crystal  space group  method  atomic volume [Å3/atom]
orthorhombic KTa4O8F5  C2221, #20  r2SCAN  14.7